{"formula": "(110) tetragonal Ni2CoFe2 surface", "sg": "#139", "case": "5.2 Å film", "xc": "DFT-PBEsol", "surface energy [J/m2]": 2.8}
{"formula": "hexagonal InTe (indium monotelluride)", "sg": "#194", "xc": "r2SCAN+rVV10", "electron effective mass [m_e]": 0.27, "experimental value": "InTe (tetragonal, I4/mcm): electron mass = 0.09 m_e"}